Calculations on a substitutional Se impurity at the As site (site 1 of 4) in ordered InP0.2As0.8 in Cm (1 in 12) with GGA-PBEsol yield a lattice constant a of 7.480 Å, a lattice constant b of 4.316 Å, a lattice constant c of 17.52 Å, a mean distance from the doped site to its 4 nearest neighbours of 2.741 Å and a change in volume per atom of 1.041 %.

Calculations on O substituting for N in TiN in I4/mmm (under -1% of biaxial strain in the (001) plane, 1 in 16) with GGA-PBEsol yield a lattice constant a of 2.945 Å, a lattice constant c of 4.230 Å, a mean distance from the doped site to its 6 nearest neighbours of 2.184 Å and a change in volume per atom of 0.251 %.